First-principles data

Crystal & Symmetry & System & Functional & Remark & Result \\
\hline
Ca$_{3}$Ga$_{2}$N$_{4}$(010) surface & C2/c & - & r2SCAN+rVV10 & - & ionisation potential from a semi-local functional 3.65 eV; semilocal electron affinity χ = E$_{vac}$ − E$_{C}$ 1.08 eV \\
Li3Cu4 & R3 & (11-20) surface & the study of adsorption in HSE06 (starting from r2SCAN's structures) & on one of two sides that nearly tie & adsorption energy E$_{ads}$ of H at the HSE06 level -0.45 eV; adsorption energy E$_{ads}$ of S at the HSE06 level -2.35 eV; difference in adsorption energies (H minus S) at the HSE06 level 1.90 eV \\